Simulation summary

r2SCAN+rVV10 predicts that Ho<sub>5</sub>TeS<sub>4</sub> (space group R-3m, rhombohedral) has a calculated density of 8.27 g/cm³, a decomposition energy ΔE<sub>d</sub> (compound minus competing phases) of 30 meV/atom and a DOS at E<sub>F</sub> of 0.48 per eV per atom. GGA-PBEsol predicts that PdAsSe (space group P2<sub>1</sub>3, cubic) has a calculated density of 7.70 g/cm³, a decomposition energy ΔE<sub>d</sub> (compound minus competing phases) of -42 meV/atom and a DOS at E<sub>F</sub> of 0.49 per eV per atom. In the lab, PdAsSe (kalungaite, Pa-3) shows a density of 7.59 g/cm³ (calculated from X-ray cell, natural mineral). r²SCAN gives CdGaSbTe (space group R3m) a calculated density of 5.62 g/cm³, a decomposition energy ΔE<sub>d</sub> (compound minus competing phases) of 43 meV/atom and a cohesion energy of 2.53 eV per atom. r²SCAN predicts that LaOsGe3 (space group I4mm) has a calculated density of 9.01 g/cm³, a decomposition energy ΔE<sub>d</sub> (compound minus competing phases) of -61 meV/atom, a cohesion energy of 5.30 eV per atom and a DOS at E<sub>F</sub> of 0.38 per eV per atom. r²SCAN gives Ni<sub>5</sub>Zn<sub>2</sub>Sb (space group Cmmm, orthorhombic) a calculated density of 9.23 g/cm³, a decomposition energy ΔE<sub>d</sub> (compound minus competing phases) of 68 meV/atom, a cohesion energy of 3.72 eV per atom and a DOS at E<sub>F</sub> of 0.65 per eV per atom. r2SCAN+rVV10 gives Sb<sub>2</sub>TeCl (space group R-3m, rhombohedral) a calculated density of 5.23 g/cm³, a decomposition energy ΔE<sub>d</sub> (compound minus competing phases) of 36 meV/atom and a cohesion energy of 2.74 eV per atom. r²SCAN predicts that BaCu<sub>2</sub>SnS<sub>4</sub> (space group P3<sub>1</sub>21, trigonal) has a calculated density of 4.58 g/cm³, a decomposition energy ΔE<sub>d</sub> (compound minus competing phases) of -14 meV/atom and a cohesion energy of 4.08 eV per atom. In the lab, BaCu2SnS4 (trigonal, P31) shows a density of 4.582 g/cm³ (calculated from X-ray cell). r²SCAN gives Ti4In3 (space group P63/m) a calculated density of 6.61 g/cm³, a decomposition energy ΔE<sub>d</sub> (compound minus competing phases) of 82 meV/atom, a cohesion energy of 3.87 eV per atom and a DOS at E<sub>F</sub> of 0.45 per eV per atom. r²SCAN predicts that Nb<sub>4</sub>NiGe (space group I422, tetragonal) has a calculated density of 8.54 g/cm³, a decomposition energy ΔE<sub>d</sub> (compound minus competing phases) of -3 meV/atom, a cohesion energy of 6.05 eV per atom and a DOS at E<sub>F</sub> of 0.81 per eV per atom. r²SCAN gives ZrZn<sub>2</sub>In (space group P4/mmm, tetragonal) a calculated density of 7.72 g/cm³, a decomposition energy ΔE<sub>d</sub> (compound minus competing phases) of -5 meV/atom, a cohesion energy of 3.12 eV per atom and a DOS at E<sub>F</sub> of 0.33 per eV per atom. r2SCAN+rVV10 predicts that ThNi<sub>2</sub>P<sub>2</sub> (space group P4/nmm, tetragonal) has a calculated density of 9.12 g/cm³, a decomposition energy ΔE<sub>d</sub> (compound minus competing phases) of 35 meV/atom, a cohesion energy of 5.75 eV per atom and a DOS at E<sub>F</sub> of 0.43 per eV per atom. r²SCAN predicts that Ba2SiTe4 (space group P21) has a calculated density of 5.03 g/cm³, a decomposition energy ΔE<sub>d</sub> (compound minus competing phases) of -4 meV/atom and a cohesion energy of 3.83 eV per atom. When Ba2SiTe4 (monoclinic, P21/m) is measured, the density is 5.2 g/cm³ (calculated from lattice parameters, X-ray). r2SCAN+rVV10 predicts that Cu<sub>2</sub>BeSiTe<sub>4</sub> (space group I-42m, tetragonal) has a calculated density of 5.64 g/cm³, a decomposition energy ΔE<sub>d</sub> (compound minus competing phases) of 33 meV/atom and a cohesion energy of 3.52 eV per atom. r²SCAN gives SrPd2P2 (space group I4/mmm) a calculated density of 6.82 g/cm³, a decomposition energy ΔE<sub>d</sub> (compound minus competing phases) of 6 meV/atom, a cohesion energy of 4.26 eV per atom and a DOS at E<sub>F</sub> of 0.36 per eV per atom. r²SCAN gives Pt2InTe3 (space group P-3m1) a calculated density of 9.59 g/cm³, a decomposition energy ΔE<sub>d</sub> (compound minus competing phases) of -9 meV/atom, a cohesion energy of 3.92 eV per atom and a DOS at E<sub>F</sub> of 0.24 per eV per atom. r²SCAN gives SrCd<sub>2</sub>O<sub>3</sub> (space group Immm, orthorhombic) a calculated density of 6.68 g/cm³, a decomposition energy ΔE<sub>d</sub> (compound minus competing phases) of 79 meV/atom and a cohesion energy of 3.82 eV per atom. r²SCAN gives CuBe<sub>2</sub> (space group Fddd, orthorhombic) a calculated density of 4.96 g/cm³, a decomposition energy ΔE<sub>d</sub> (compound minus competing phases) of 126 meV/atom, a cohesion energy of 3.85 eV per atom and a DOS at E<sub>F</sub> of 0.19 per eV per atom. r²SCAN predicts that BaY<sub>2</sub>O<sub>2</sub> (space group I4/mmm, tetragonal) has a calculated density of 3.95 g/cm³, a decomposition energy ΔE<sub>d</sub> (compound minus competing phases) of 75 meV/atom, a cohesion energy of 5.70 eV per atom and a DOS at E<sub>F</sub> of 0.43 per eV per atom. r²SCAN predicts that Li<sub>4</sub>CaP<sub>2</sub> (space group R-3m, rhombohedral) has a calculated density of 1.86 g/cm³, a decomposition energy ΔE<sub>d</sub> (compound minus competing phases) of 4 meV/atom and a cohesion energy of 3.13 eV per atom. r2SCAN+rVV10 gives Y<sub>5</sub>Te<sub>7</sub> (space group C2/m, monoclinic) a calculated density of 5.81 g/cm³, a decomposition energy ΔE<sub>d</sub> (compound minus competing phases) of 34 meV/atom, a cohesion energy of 4.92 eV per atom and a DOS at E<sub>F</sub> of 0.23 per eV per atom. r²SCAN predicts that Ca<sub>3</sub>PbSe<sub>4</sub> (space group Pmmm, orthorhombic) has a calculated density of 4.92 g/cm³, a decomposition energy ΔE<sub>d</sub> (compound minus competing phases) of 15 meV/atom and a cohesion energy of 4.29 eV per atom. r2SCAN+rVV10 gives B-Ta<sub>2</sub>O<sub>5</sub> a calculated density of 8.87 g/cm³, a decomposition energy ΔE<sub>d</sub> (compound minus competing phases) of -132 meV/atom and a cohesion energy of 7.55 eV per atom. In experiments on Ta2O5 (phase not stated), the density is 8.02 g/cm³. In experiments on Ta2O5 (rhombic), the cohesive energy is 7.1745 eV per atom (0 K). r²SCAN predicts that Ca<sub>2</sub>Cu<sub>3</sub>Si<sub>5</sub> (space group P-4m2, tetragonal) has a calculated density of 4.16 g/cm³, a decomposition energy ΔE<sub>d</sub> (compound minus competing phases) of 66 meV/atom, a cohesion energy of 4.26 eV per atom and a DOS at E<sub>F</sub> of 0.25 per eV per atom. r²SCAN predicts that Nb<sub>3</sub>B<sub>3</sub>C (space group Cmcm, orthorhombic) has a calculated density of 7.31 g/cm³, a decomposition energy ΔE<sub>d</sub> (compound minus competing phases) of 2 meV/atom, a cohesion energy of 7.26 eV per atom and a DOS at E<sub>F</sub> of 0.22 per eV per atom. r2SCAN+D4 gives Pt3Se4 (space group R-3m) a calculated density of 10.63 g/cm³, a decomposition energy ΔE<sub>d</sub> (compound minus competing phases) of 26 meV/atom and a DOS at E<sub>F</sub> of 0.31 per eV per atom. r²SCAN predicts that Sr<sub>2</sub>GeS<sub>4</sub> (space group P2<sub>1</sub>, monoclinic) has a calculated density of 3.49 g/cm³ and a cohesion energy of 4.39 eV per atom. In the lab, Sr2GeS4 (monoclinic, P21/m) shows a density of 3.51 g/cm³. r²SCAN predicts that Sc<sub>2</sub>ZnS (space group R-3m, rhombohedral) has a calculated density of 4.09 g/cm³, a decomposition energy ΔE<sub>d</sub> (compound minus competing phases) of 86 meV/atom, a cohesion energy of 4.30 eV per atom and a DOS at E<sub>F</sub> of 0.52 per eV per atom. r²SCAN gives FeCo<sub>2</sub> (space group P4/mmm, tetragonal) a calculated density of 8.58 g/cm³, a decomposition energy ΔE<sub>d</sub> (compound minus competing phases) of 11 meV/atom, a cohesion energy of 4.83 eV per atom and a DOS at E<sub>F</sub> of 0.70 per eV per atom. r²SCAN gives CaCu<sub>3</sub>Mn<sub>2</sub>Ru<sub>2</sub>O<sub>12</sub> (space group C2/m, monoclinic) a calculated density of 6.22 g/cm³, a decomposition energy ΔE<sub>d</sub> (compound minus competing phases) of 24 meV/atom, a cohesion energy of 4.88 eV per atom and a DOS at E<sub>F</sub> of 0.24 per eV per atom. r2SCAN+rVV10 gives Ca2Co4Ge3P (space group P4mm) a calculated density of 6.12 g/cm³, a decomposition energy ΔE<sub>d</sub> (compound minus competing phases) of 1 meV/atom, a cohesion energy of 4.54 eV per atom and a DOS at E<sub>F</sub> of 0.41 per eV per atom. r2SCAN+rVV10 gives Cd3BeS4 (space group I-42m) a calculated density of 4.52 g/cm³, a decomposition energy ΔE<sub>d</sub> (compound minus competing phases) of 27 meV/atom and a cohesion energy of 3.39 eV per atom. r2SCAN+rVV10 predicts that wurtz-stannite Cu<sub>2</sub>HgSiS<sub>4</sub> has a calculated density of 5.30 g/cm³, a decomposition energy ΔE<sub>d</sub> (compound minus competing phases) of -5 meV/atom and a cohesion energy of 3.76 eV per atom. As measured, Cu2HgSiS4 (Pmn21) has a density of 5.218 g/cm³ (wurtz-stannite, 300 K, X-ray).